DFT results

Ba3TiS5(001) with a Ba2MgWO6(100) overlayer | r2SCAN+rVV10 | work of separation W_sep 1.72 J/m^2 | shortest nearest-neighbor distance across the interface 2.43 Å | interface dipole potential step ΔV -0.530 eV
film of MgGeO3(110) on InGaZnO4(11-20) | r2SCAN+rVV10 with HSE06 band edges | hole barrier from the film into the substrate -0.722 eV | electron barrier from the substrate into the film 0.877 eV
Fd-3m Si(100) on P31c Si3N4(10-10), fit 2 | r2SCAN+rVV10 with HSE06 band edges | hole barrier from the film into the substrate 2.23 eV | electron barrier from the substrate into the film -2.79 eV; vs experiment: the interface of Si with Si3N4 (amorphous): valence band offset 2 eV (Si's edge is the higher, film, approximate), conduction band offset 2.2 eV (Si3N4's edge is the higher)
InGaAs (50% In)/In0.375Al0.625As0.9375Sb0.0625 interface (substrate: InP(001)) | HSE06 + SOC | electron barrier from the first layer into the second layer 0.622 eV | hole barrier from the first layer into the second layer 0.211 eV | theoretical band gap Eg of the first layer 0.652 eV | theoretical band gap Eg of the second layer 1.49 eV
SiGe(110) with an InN(11-20) overlayer | r2SCAN+rVV10 | work of separation W_sep 2.40 J/m^2 | shortest nearest-neighbor distance across the interface 1.73 Å | interface dipole potential step ΔV -0.861 eV
La2CBr (R-3m, no. 166) | r2SCAN+rVV10 | net magnetic moment μ 0.00 μ_B/atom
NbW9 (R-3m, no. 166), (11-26) surface plane | r²SCAN | surface formation energy 3.89 J/m^2
GaAs(110) with a KNbO3(010) overlayer | r2SCAN+rVV10 | work of separation W_sep 0.906 J/m^2 | shortest nearest-neighbor distance across the interface 1.98 Å | interface dipole potential step ΔV -1.08 eV
film of NaCl(100) on ZnIn2Te4(001), lattice match 2 | r2SCAN+rVV10 with HSE06 band edges | hole barrier from the film into the substrate -3.17 eV | electron barrier from the substrate into the film 2.07 eV
film of rhombohedral Al2O3(0001) on KHoS2(0001) | r2SCAN+rVV10 with HSE06 band edges (remark: 4f levels left out) | hole barrier from the film into the substrate -1.36 eV | electron barrier from the substrate into the film 3.66 eV
MoSeS on MoSTe | HSE06 with r2SCAN's spin-orbit shift | theoretical band gap Eg of the bottom layer 1.49 eV | theoretical band gap Eg of the top layer 1.94 eV
YCo2B2 (I4/mmm, no. 139) | r²SCAN | E_form -0.53 eV atom⁻¹
MnFe4CoRh2 (P4/mmm) | r²SCAN | shear modulus μ 101 GPa | E 256 GPa
Ni(001)/rutile-structured GeO2(110) | r2SCAN+rVV10 | interfacial distance 1.66 Å
film of TiSi2 on CdSe(0001) | r2SCAN with HSE06 band edges (remark: this method failed a lab check: a barrier's change between two contacts on one III–V crystal; this method failed a lab check: a barrier's change between two nitrides or other such compounds on Si or Ge) | φBn -0.182 eV | φBp 1.60 eV
film of SrGd2O4(001) on Na3AgO2(112) | r2SCAN+rVV10 with HSE06 band edges (remark: 4f levels left out) | hole barrier from the film into the substrate -1.82 eV | electron barrier from the substrate into the film 0.975 eV